* monoclinic SnGe11 in Pm, point defect Sb_Ge (site 1 of 11), site fraction 1/44: DFT (r2SCAN) (remark: doubtful) electronic density of states near the Fermi level (within about 0.4 eV) 0.104 states/eV per atom
* tetragonal HfMnIr2Co2Al2 in P-4m2: vdW-DF-C09 electronic density of states near the Fermi level (within about 0.4 eV) 0.339 states/eV per atom, spin polarization around the Fermi energy 31.17 %, largest single-site spin moment (m_max) 3.130 μB
* tetragonal FeAl5 in I4/mcm: DFT (r2SCAN) electronic density of states near the Fermi level (within about 0.4 eV) 0.575 states/eV per atom
* tetragonal La2Ir2Pt2P3 in I-4m2, point defect Se_P (5-fold site), site fraction 1/12: hybrid DFT (HSE06) electronic density of states near the Fermi level (within about 0.4 eV) 0.257 states/eV per atom
* orthorhombic Sr2Pt3NiAl4 in C222: hybrid DFT (HSE06) electronic density of states near the Fermi level (within about 0.4 eV) 0.399 states/eV per atom
* orthorhombic FeCo6Ga5 in Cmmm: hybrid DFT (HSE06) electronic density of states near the Fermi level (within about 0.4 eV) 0.370 states/eV per atom, spin polarization around the Fermi energy -29.29 %, largest single-site spin moment (m_max) 3.284 μB
* WB in C2/c, In substituting for W, 1 in 14: DFT (r2SCAN) electronic density of states near the Fermi level (within about 0.4 eV) 0.357 states/eV per atom
* monoclinic Ag16SiGe in C2/m: hybrid DFT (HSE06) (remark: doubtful) electronic density of states near the Fermi level (within about 0.4 eV) 0.221 states/eV per atom
* 2H-TaSe2 in P63/mmc, Ca substituting for Ta, 1 in 8: PBEsol+SOC electronic density of states near the Fermi level (within about 0.4 eV) 0.590 states/eV per atom
* monoclinic LaY2ScP4 in P2/m, point defect Va_Sc^{0}, 32-atom supercell: BEEF-vdW electronic density of states near the Fermi level (within about 0.4 eV) 0.377 states/eV per atom
* hexagonal HfPdZn4 in P6/mmm: DFT (PBEsol) electronic density of states near the Fermi level (within about 0.4 eV) 0.339 states/eV per atom
* orthorhombic Ti6Ru5Ir in Immm, point defect Hf_Ti (next to 2 Ir and 6 Ru), site fraction 1/12: DFT-LDA electronic density of states near the Fermi level (within about 0.4 eV) 0.560 states/eV per atom